First-principles data

PBEsol gives ordered W0.5Mo0.5O3 (P4mm, tetragonal) (-0.8% biaxial strain in the (001) plane) a strain energy per atom of 2.560 meV per atom and an average in-plane stress (σxx + σyy)/2 (tensile > 0) of -3.408 GPa.